tetragonal Ba<sub>3</sub>In<sub>2</sub>O<sub>6</sub>(001) on top of stannite Cu<sub>2</sub>CdGeTe<sub>4</sub>(001) | r²SCAN+rVV10 | separation work: 0.688 J/m^2 | shortest distance across the interface: 1.90 Å | interfacial dipole energy: -1.36 eV
hexagonal Re(10-10) on top of orthorhombic W<sub>2</sub>C(010) | r²SCAN+rVV10 | separation work: 5.37 J/m^2 | shortest distance across the interface: 2.16 Å
cubic CsF(110) on top of orthorhombic K<sub>2</sub>S<sub>3</sub>(100) | r²SCAN+rVV10 | separation work: 0.231 J/m^2 | shortest distance across the interface: 2.50 Å | interfacial dipole energy: -1.52 eV
Pm-3m Ba3SnO(100) on Fm-3m LiF(100) | r²SCAN+rVV10 (remark: this method failed a lab check: work of separation) | separation work: 0.319 J/m^2
cubic TiW(111) [bcc (111)] on top of cubic CdF<sub>2</sub>(111) | r²SCAN+rVV10 (remark: this method failed a lab check: work of separation) | separation work: 2.45 J/m^2
tetragonal InGaSb<sub>2</sub>(100) [zincblende (110)] on top of fluorite CaF<sub>2</sub>(110) | r²SCAN+rVV10 | separation work: 0.276 J/m^2 | shortest distance across the interface: 2.18 Å | interfacial dipole energy: 1.80 eV
rhombohedral CdCl<sub>2</sub>(0001) on top of tetragonal HgCdTe<sub>2</sub>(001) [zincblende (100)] | r²SCAN+rVV10 | separation work: 0.185 J/m^2 | shortest distance across the interface: 3.38 Å | interfacial dipole energy: -0.121 eV
trigonal Ag<sub>2</sub>F(10-10) on top of trirutile MgSb<sub>2</sub>O<sub>6</sub>(001) | r²SCAN+rVV10 (remark: this method failed a lab check: work of separation) | separation work: 1.43 J/m^2